Calculated properties

- Si₁₂O₂₃ (space group C2): r²SCAN DOS effective mass of electrons m_de 0.86 m_e, smallest principal value of the conduction-band effective mass tensor 0.57 m_e, splitting between the lowest and next conduction bands at the conduction band minimum 0.22 eV, hole DOS mass 0.98 m_e, lowest hole effective mass in any crystal direction 0.48 m_e, VB1–VB2 splitting at the VBM 1.71 eV
- WOCl4 (space group I4): an independent-particle absorption spectrum (r2SCAN+D4, shifted to HSE06's gap) independent-particle electronic dielectric constant 4.72, IPA birefringence Δn(0) in the static limit 0.275, index of refraction n(λ → ∞) at the independent-particle level 2.17, V_d 6.7, calculated energy of the absorption threshold above the fundamental gap 0.13 eV
- ZnTi3Nb2O12 (space group Cmmm): r2SCAN with independent particles and HSE06's gap independent-particle electronic dielectric constant 5.73, V_d 16.6, polarization-dependent absorption edge shift 0.15 eV, optical absorption coefficient α at 589 nm 0.00 per μm
- PbZnTe₂ (space group P3m1): r²SCAN formation energy from the elements -0.5 eV per atom
- La₃Sb₅O₁₂ (space group I4̄3m): r²SCAN net magnetization 0.0 μ_B/atom
- indium telluride chloride (InTeCl) (space group Pnnm): optB86b-vdW net magnetization 0.0 μ_B/atom
- lanthanum oxyselenide (La₂O₂Se) (space group P3̄m1): r2SCAN, of the electrons alone, at long wavelengths optical index n 2.272, n_max − n_min 0.032
- Li₂MgH₄ (space group Imma): DD-RSH-CAM calculated energy gap 5.5 eV
- Ti5WCuGe (space group Pmm2): GGA-PBEsol average volume per atom 15 Å^3/atom
- α-germanium monotelluride, spin polarization neglected: r2SCAN+rVV10 calculated E_g (direct) 0.73 eV
- GaSnGeP (space group R3m): HSE formation energy from the elements -0.1 eV per atom
- CaRhBeP₂ (space group P4/nmm): a learned potential, which relaxed it where DFT didn't MLIP-relaxed volume 16.57 Å^3/atom, formation energy after relaxation with a machine-learned potential only -0.800 eV per atom, MLIP E_hull (MLIP-relaxed structure) 126 meV/atom
- CaAuZn2P2 (space group P63/mmc), wavelength: 633, thickness: 10: GGA-PBEsol b* (yellowness/blueness) -7, C* (CIE L*C*h) 7, solar absorptance α_s (flat surface) 61 %, light transmittance τ_v for a 10-nm-thick layer 30 %, spectral bandwidth of optical hyperbolicity 0.22 eV
- ScZr₂C (space group P6₃/mmc): r²SCAN net magnetization 0.0 μ_B/atom
- Li₂BiInS₄ (space group C2/c): r2SCAN, of the electrons alone, at long wavelengths optical index n 2.976, n_max − n_min 0.346
- Li₈AlN (space group P3m1): r²SCAN average volume per atom 18 Å^3/atom
- NaAlSeS (space group Ima2): r²SCAN electronic contribution to the dielectric constant 4.67
- PtHg4 (space group Im-3m): r²SCAN calculated energy gap 0.0 eV
- MgPd₄Ga₃ (space group Im3̄m): r²SCAN average volume per atom 15 Å^3/atom
- BiCl₂F (space group Pnma): r2SCAN+rVV10 net magnetization 0.0 μ_B/atom
- Li₄ZnSb₂ (space group R3m): r2SCAN+rVV10 crystal density 4.22 g/cm³, energy relative to the most stable decomposition products 17 meV/atom, cohesive energy 2.55 eV per atom
- CuPtTe3 (space group R3m): r2SCAN with spin-orbit coupling r2SCAN average energy separation of spin-split bands at the Fermi level 84 meV
- Sr₃BP₃ (space group P6₃/m): r²SCAN highest Γ-point phonon frequency without LO–TO splitting 612 cm^-1, strongest IR peak wavenumber 612 cm^-1, relative contribution of the strongest band to the total infrared intensity 44 %, IR intensity of the strongest mode 1534 km/mol per formula unit, total integrated infrared absorption intensity per unit volume 18.36 km/mol per Å³
- quaternary Heusler MnCoNiSn (space group F4̄3m): r²SCAN crystal density 8.79 g/cm³, energy relative to the most stable decomposition products -25 meV/atom, cohesive energy 4.18 eV per atom, density of states at the Fermi energy 0.22 per eV per atom